First-principles data

With DFT (r2SCAN), we obtain for Hf4CoAu (P4/mmm) an avg. Bader vol. (Hf) of 17.8 Å³, an avg. Bader vol. (Co) of 18.6 Å³ and an avg. Bader vol. (Au) of 24.3 Å³.
Calculations on HfZr₂N₃ (Immm) with DFT (r2SCAN) yield an avg. Bader vol. (Hf) of 11.0 Å³, an avg. Bader vol. (Zr) of 11.6 Å³ and an avg. Bader vol. (N) of 12.4 Å³.
Calculations on Sc₂Nb₄Zn₃C₃ (C2/c) with DFT (r2SCAN) yield an avg. Bader vol. (Sc) of 11.5 Å³, an avg. Bader vol. (Nb) of 14.6 Å³, an avg. Bader vol. (Zn) of 20.7 Å³ and an avg. Bader vol. (C) of 12.6 Å³.
With DFT (r2SCAN), we obtain for ZrTi₂Nb (P4/mmm) an avg. Bader vol. (Zr) of 22.1 Å³, an avg. Bader vol. (Ti) of 15.4 Å³ and an avg. Bader vol. (Nb) of 24.4 Å³.
Calculations on Ba2Au2BiAs (P-6m2) with r2SCAN+rVV10 yield an avg. Bader vol. (Ba) of 27.2 Å³, an avg. Bader vol. (Au) of 29.7 Å³, an avg. Bader vol. (Bi) of 34.8 Å³ and an avg. Bader vol. (As) of 30.0 Å³.
With r2SCAN+rVV10, we obtain for TiMo₂Se₂S₄ (P3m1) an avg. Bader vol. (Ti) of 9.3 Å³, an avg. Bader vol. (Mo) of 12.8 Å³, an avg. Bader vol. (Se) of 26.9 Å³ and an avg. Bader vol. (S) of 22.5 Å³.
Calculations on Zr₅Sn₂C₃ (R3̄m) with DFT (r2SCAN) yield an avg. Bader vol. (Zr) of 13.6 Å³, an avg. Bader vol. (Sn) of 29.0 Å³ and an avg. Bader vol. (C) of 14.9 Å³.
Calculations on CuTi₄N₃ (P6₃/mmc) with DFT (r2SCAN) yield an avg. Bader vol. (Cu) of 19.2 Å³, an avg. Bader vol. (Ti) of 8.7 Å³ and an avg. Bader vol. (N) of 11.1 Å³.